Calculated properties

Crystal & Symmetry & Case & Method & Remark & Result \\
\hline
Zr2ZnAl & - & (100) film, about 11 Å thick ({110} on the underlying tetragonal axes) & GGA-PBEsol & - & workfunction 3.85 eV \\
Fe₄Ir & - & (110) surface slab, about 9 Å thick ({310} on the underlying cubic axes) & GGA-PBEsol & - & length of lattice vector a 2.835 angstrom; lattice parameter b 9.118 angstrom; mean nearest-neighbor separation 2.426 angstrom; thickness d from the bottommost to the topmost atom 8.194 angstrom \\
Mg₃Zn₃S₅Se & Cm, no. 8 & (010) surface plane, 11.8 Å film & r²SCAN & - & calculated band-gap energy 3.23 eV \\
InGaAsSb & P3m1 & Hg substituting for Ga, 1 in 9 & SevenNet-l3i5 (machine-learned potential) & - & substitution energy 0.55 eV \\
Y2Pd2Au & P4/mbm & - & r²SCAN & - & length of lattice vector a 7.515 angstrom; c-axis lattice parameter 3.736 angstrom; density ρ 9.249 g/cc; mean nearest-neighbor separation 2.805 angstrom; shortest nearest-neighbor distance 2.740 angstrom \\
ZnAl₂O₄ spinel & - & Zr substituting for Zn, 1 in 8 & HSE & doubtful: it includes the strain energy of another functional's geometry & substitution energy 2.15 eV \\
Sn₅GeSi₆C₄ & Fmm2, no. 42 & - & r²SCAN & - & Sn–neighbour distance averaged over the 4 closest atoms 2.418 angstrom \\
Ni2CuSb & Fm-3m & (110) surface, 10.4 Å film & DFT-LDA & - & density of states within about 0.2 eV of the Fermi energy 0.616 states/eV per atom \\